Calculated properties

When K3Cu3P2 in R-3m is calculated with HSE06, the calculated bandgap energy is 2.08 eV. We ran r2SCAN on Pd4LaBa3 in P21/m and found that its mass per unit volume is 6.88 g/cm3, its energy relative to competing phases is 14 meV per atom, its cohesive energy is 3.95 eV atom⁻¹ and its total density of states (TDOS) at EF is 0.41 per eV per atom. When AlY3O6 in Cmc21 is calculated with HSE06, the calculated smallest valence-to-conduction band separation at the same k-point is 6.21 eV and the calculated band gap with SOC is 6.07 eV. When Pt2CuO6 in Pnnm is calculated with r2SCAN, the site magnetic moment (max.) is 0.92 μ_B, the Js is 0.37 T, the unsigned degree of spin polarisation at EF is 84 % and the energy advantage of parallel spin alignment over the best alternative arrangement is 52 meV per magnetic atom. We ran r²SCAN+rVV10 on Ir3ThKSi2B in P4/nmm and found that its mean atomic volume is 20.8 Å^3/atom. When BeSb2 in C2/c is calculated with r²SCAN+rVV10, the mass per unit volume is 5.41 g/cm3, the energy relative to competing phases is 7 meV per atom and the cohesive energy is 3.15 eV atom⁻¹. We ran r2SCAN on ZnBeSe2 in Pca21 and found that its compression modulus is 71 GPa. When MgBe3S4 in I-42m is calculated with HSE06, the calculated smallest valence-to-conduction band separation at the same k-point is 4.06 eV, the mass per unit volume is 2.31 g/cm3 and the energy relative to competing phases is 67 meV per atom.